Calculated properties

RuSi31B16P16 in C2, #5 | HSE06 | calculated E_gap: 1.16 eV
ZnMg2As2 in P3m1, #156, start: HSE06 | G₀W₀@HSE06 with spin-orbit coupling | calculated E_gap: 1.45 eV
YAl7C32N16H32Br24 in C2, #5 | r²SCAN+D4 | calculated E_gap: 2.64 eV
GaCu6O8 in Fm-3m, #225 | r²SCANh | calculated E_gap: 0.00 eV
HgAg2SiTe3Se in P1, #1 | HSE06 | calculated E_gap: 1.20 eV
BiSe2 in C2/m, #12 | HSE06 | calculated E_gap: 1.17 eV
scheelite-type YAsO4 | r2SCAN | calculated E_gap: 4.91 eV
ordered ZnTe0.5S0.5 in P-4m2, #115 | HSE06 | calculated E_gap: 1.93 eV; vs measured: ZnTe0.5S0.5 (alloy): band gap = 2.36 eV
GaAgSc in P-6m2, #187 | r2SCAN | calculated E_gap: 0.00 eV
Nb2Te2Se in C2/m, #12 | HSE06 | calculated E_gap: 0.00 eV
HfNbN3 in Pnma | HSE06 | calculated E_gap: 0.50 eV
MgB2C2 in Cmce, #64 | HSE06 | calculated E_gap: 1.88 eV
La3SbN2 in Pmmn, #59 | HSE06 | calculated E_gap: 0.22 eV
Al2Ge2O7 in P2_1/c, #14 | HSE06 | calculated E_gap: 5.43 eV
Sc4Nb4TeO48P8S3 in P1, #1 | r²SCANh | calculated E_gap: 3.67 eV
CoMoP2 in P6_3/mmc, #194 | r2SCAN | calculated E_gap: 0.00 eV